DFT results

Task: estimate the DFT (LDA) result for cubic CsSnCl3 (space group Pm-3m) (remark: without LO-TO splitting).
Answer: top optical phonon 137 cm⁻¹

Q: What does PBEsol+SOC give for B2 NiMn (space group Pm-3m) ((001) in-plane biaxial strain of +0.5%)?
A: The net moment is 2.14 μB per atom.